Within DFT-PBEsol, Y8BiSb3S6 (P-6m2) is found to have an excess enthalpy over a mechanical mixture of P-6m2 Y₄Sb₂S₃ and P-6m2 Y₄Bi₂S₃ of 4.613 meV/atom.